Computed values

## sphalerite-structure AlN:(Mg,V) with 8.33 at.% Mg and 4.17 at.% V relative to all cations, zero stress, one Al42Mg4V2N48 special quasirandom structure (SQS)
r2SCAN+rVV10 results
volume per cation site: 21.25 Å³

## silicon-doped, cation-deficient Al0.75Sc0.25N, hexagonal BN-like polymorph with planarity enforced, 6.25% dopant and 2.08% compensating vacancies on cation sites, wz (0001) in-plane lattice, ε_∥ = +1%, 1 SQS, Al32Sc12Si3N48
r2SCAN+rVV10 results
volume per cation site: 20.25 Å³
c/a ratio: 1.369
mean in-plane stress (positive if tensile): -19.0 GPa

## layered hexagonal (held flat) AlN with Be on 16.7% of the cation sites and Sn on 16.7% of the cation sites, stress-free, one quasi-random Al32Be8Sn8N48 cell
r2SCAN+rVV10 results
volume per cation site: 20.55 Å³
c/a ratio: 1.355

## rock salt AlN with Be on 16.7% of the cation sites and Si on 16.7% of the cation sites, stress-free, one quasi-random Al32Be8Si8N48 cell
r2SCAN+rVV10 results
volume per cation site: 15.73 Å³

## Ge,Sn-codoped polar orthorhombic ZrO2 (Pca2₁) with 3.12% Ge and 3.12% Sn on the cation sites, fully relaxed at zero stress, one Zr30GeSnO64 special quasirandom structure, uniform switching path that exchanges the polar and spacer layers
r2SCAN+rVV10 results
remark: the band's highest image may be no saddle
volume per cation site (at the transition state): 33.94 Å³
calculated band gap (at the transition state): 4.45 eV

## Ca/Ta co-doped tetragonal Hf0.5Zr0.5O2 (P42/nmc) with 6.25% Ca and 12.5% Ta on the cation sites, zero stress, one Hf13Zr13Ta4Ca2O64 special quasirandom structure (SQS)
r2SCAN+rVV10 results
remark: the tetragonal cell is distorted, and is tetragonal only on average
volume per cation site: 34.00 Å³

## polar orthorhombic (Pca21) HfO2 with Sc on 6.25% of the cation sites and compensating vacancies on 1.56% of the O sites, clamped to the polar phase's (111) plane at +2% biaxial strain, in its own lowest orientation, one quasi-random Hf30Sc2O63 cell
r2SCAN+rVV10 results
volume per cation site: 33.89 Å³
mean in-plane stress (positive if tensile): 6.7 GPa

## planar-constrained hexagonal h-AlN with 8.33% of the cations replaced by Zn and 8.33% by Ti, wz (0001) in-plane lattice, ε_∥ = -1%, 1 SQS, Al40Zn4Ti4N48
r2SCAN+rVV10 results
volume per cation site: 18.88 Å³
c/a ratio: 1.455
mean in-plane stress (positive if tensile): -37.7 GPa

## antipolar orthorhombic (Pbca) Hf0.75Zr0.25O2 with Ca on 6.25% of the cation sites and compensating vacancies on 3.12% of the O sites, stress-free, one quasi-random Hf23Zr7Ca2O62 cell
r2SCAN+rVV10 results
volume per cation site: 33.42 Å³

## zinc blende Al0.75Sc0.25N with Zn on 2.08% of the cation sites and Hf on 2.08% of the cation sites, stress-free, one quasi-random Al34Sc12HfZnN48 cell
r2SCAN+rVV10 results
volume per cation site: 22.87 Å³

## o-Hf0.5Zr0.5O2 (Pca2_1) anion-codoped with N (3.12% of the anion sites) and F (3.12% of the anion sites), zero stress, single Hf16Zr16O60N2F2 SQS, homogeneous polarization switching via Pbcm, O ions crossing the cation planes
r2SCAN+rVV10 results
volume per cation site (at the transition state): 32.95 Å³
calculated band gap (at the transition state): 4.04 eV

## calcium- and titanium-codoped wurtzite AlN, with 8.33% and 8.33% of cation sites occupied, respectively, +1% biaxially strained (0001) film, disorder represented by a single Al40Ca4Ti4N48 SQS, concerted polarization flip through the flat-layered hexagonal structure
r2SCAN+rVV10 results
volume per cation site (at the transition state): 19.75 Å³
c/a ratio (at the transition state): 1.377
calculated band gap (at the transition state): 1.28 eV

## ZnO in the NaCl (B1) structure containing 8.33% lithium and 8.33% scandium on the metal sites, zero stress, one Zn40Li4Sc4O48 special quasirandom structure (SQS)
r2SCAN+rVV10 results
volume per cation site: 19.35 Å³

## Sr,Nb-codoped polar orthorhombic Hf0.5Zr0.5O2 (Pca2₁) with 6.25% Sr and 12.5% Nb on the cation sites, unstressed, one Hf13Zr13Nb4Sr2O64 SQS, +P to −P along the lowest unconstrained path located, 32 f.u. switched
r2SCAN+rVV10 results
volume per cation site (at the transition state): 34.06 Å³
calculated band gap (at the transition state): 3.50 eV

## wurtzite ZnO with Ca on 8.33% of the cation sites, (0001) film at +1% biaxial strain, one quasi-random Zn44Ca4O48 cell, lowest unconstrained path found for polarization reversal in 48 formula units
r2SCAN+rVV10 results
volume per cation site (at the transition state): 24.55 Å³
c/a ratio (at the transition state): 1.572
calculated band gap (at the transition state): 1.46 eV

## Si,Sn-codoped polar orthorhombic HfO2 (Pca2₁) with 6.25% Si and 6.25% Sn on the cation sites, stress-free, single Hf28Si2Sn2O64 special quasirandom structure, collective polarization reversal through the nonpolar tetragonal intermediate
r2SCAN+rVV10 results
remark: the polar phase is strongly distorted; the tetragonal structure is distorted
volume per cation site (at the transition state): 33.30 Å³
calculated band gap (at the transition state): 4.44 eV

## zinc blende AlN with As on 8.33% of the anion sites, stress-free, Al48N44As4 cell
r2SCAN+rVV10 results
volume per cation site: 22.23 Å³

## La,Ta-codoped polar orthorhombic HfO2 (Pca2₁) with 6.25% La and 6.25% Ta on the cation sites, polar-phase (001) in-plane lattice, ε_∥ = -2%, this phase in its lowest-energy epitaxial orientation, single quasirandom Hf28La2Ta2O64 supercell
r2SCAN+rVV10 results
volume per cation site: 33.68 Å³
mean in-plane stress (positive if tensile): -1.1 GPa

## layered hexagonal (held flat) AlN with Zn on 12.5% of the cation sites and Sn on 12.5% of the cation sites, stress-free, one quasi-random Al36Zn6Sn6N48 cell
r2SCAN+rVV10 results
volume per cation site: 21.08 Å³
c/a ratio: 1.300

## Mg,Nb-codoped polar orthorhombic Hf0.5Zr0.5O2 (Pca2₁) with 6.25% Mg and 12.5% Nb on the cation sites, fully relaxed at zero stress, one Hf13Zr13Nb4Mg2O64 special quasirandom structure, uniform switching path that exchanges the polar and spacer layers
r2SCAN+rVV10 results
volume per cation site (at the transition state): 33.68 Å³
calculated band gap (at the transition state): 3.07 eV

## antipolar orthorhombic (Pbca) Hf0.5Zr0.5O2 with Lu on 6.25% of the cation sites and compensating vacancies on 1.56% of the O sites, clamped to the polar phase's (111) plane at -2% biaxial strain, in its own lowest orientation, one quasi-random Hf15Zr15Lu2O63 cell
r2SCAN+rVV10 results
volume per cation site: 32.81 Å³
mean in-plane stress (positive if tensile): -8.0 GPa

## planar-constrained hexagonal h-AlN with 16.7% of the cations replaced by Ca and 16.7% by Ti, wz (0001) in-plane lattice, ε_∥ = +3%, 1 SQS, Al32Ca8Ti8N48
r2SCAN+rVV10 results
volume per cation site: 21.40 Å³
c/a ratio: 1.318
mean in-plane stress (positive if tensile): -10.0 GPa

## orthorhombic Hf0.5Zr0.5O2 (Pbcn, nonpolar) doped with 6.25 cation% Al and 3.12 anion% H, zero stress, one Hf15Zr15Al2O62H2 special quasirandom structure (SQS)
r2SCAN+rVV10 results
volume per cation site: 35.90 Å³

## non-polar orthorhombic (Pbcn) Hf0.5Zr0.5O2 with S on 1.56% of the anion sites, zero stress, one Hf16Zr16O63S special quasirandom structure (SQS)
r2SCAN+rVV10 results
volume per cation site: 36.87 Å³